crystal; space group; method; shear modulus [GPa]; Young's modulus [GPa]; Poisson ratio; density [g/cm³]; hydrostatic bulk modulus [GPa]; universal anisotropy index
MgTiNi; #129; r2SCAN; 43.1; 110; 0.27; 4.62; 78.5; 0.99
Hf3AuC2; #194; r2SCAN; 83.6; 218; 0.30; 13.9; 182; 0.86
Sc3Zr3CuTe2; #189; r2SCAN; 51.6; 130; 0.26; 6.10; 88.5; 0.13
Gd10C4Cl17; #2; r2SCAN+rVV10; 12.8; 33.5; 0.31; 4.73; 28.1; 5.3
YAg5; #216; r2SCAN; 29.2; 79.4; 0.36; 8.94; 93.8; 0.06
Rb2MnCrS4; #70; r2SCAN+rVV10; 10.4; 26.8; 0.29; 3.11; 19.9; 1.3
Mn2FeGe; P4/mmm; r2SCAN; 60.2; 152; 0.26; 7.53; 108; 1.5
Dy3InC; #221; r2SCAN; 70.3; 165; 0.17; 8.65; 84.7; 0.03